According to PBEsol, monoclinic Pt₄Ni₃PdSi₈ (space group Pm, No. 6) has a DOS near EF (about ±0.4 eV) of 0.290 states/eV per atom and an energy relative to the composition-weighted average of PtNiSi₂ and PtPdSi₂ in their Pm forms of -4.292 meV atom⁻¹. At the PBE level, the orthorhombic SiGe(100) surface (space group Pmna, No. 53) (4.0 Å thick hydrogen-passivated film) shows an E_vac − E_VBM of 5.04 eV. According to PBEsol, rhombohedral Co₃NiSi₄ (space group R3, No. 146) has an a of 6.214 Å and a unit-cell edge length c of 7.649 Å. According to LDA, the (11-20) surface of InGaZnO4 (space group R3m) (8.2 Å film) has an E_vac − E_VBM of 6.32 eV. At the optB88-vdW level, a neutral Cl-on-Br antisite in VBrCl (space group Cm) (36-atom cell, from the pure elements) (remark: doubtful: it includes the strain energy of another functional's geometry) shows a formation energy of -0.48 eV. At the r²SCAN level, the (010) surface of SnGeSb2Te5 (space group Cm) (12.4 Å film) shows an E_vac − E_VBM of 4.63 eV. At the PET-OMat-S (machine-learned potential) level, the D022 vanadium trialuminide(100) surface (d_slab = 5.7 Å) shows a surface energy γ of 1.84 J m-2. According to LDA, cubic Al₄As₃N (space group Pm3̄m, No. 221) has a volume per atom of 15.7 Å^3/atom. At the r²SCAN level, delta3-molybdenum mononitride shows a DOS near EF (about ±0.4 eV) of 0.359 states/eV per atom. At the PBEsol level, the (100) surface of K2HgO2 (space group I4/mmm) (3.9 Å film) shows an E_vac − E_VBM of 2.80 eV. At the PBEsol level, a (11-20) film of MgZnO2 (about 8 Å thick ({110} on the underlying cubic axes), with Ge for the outermost Mg) shows an electron affinity (EA) of 3.56 eV. At the PBEsol level, Ni6AlBi (space group P4/mmm) shows an a of 3.663 Å and a unit-cell edge length c of 7.236 Å.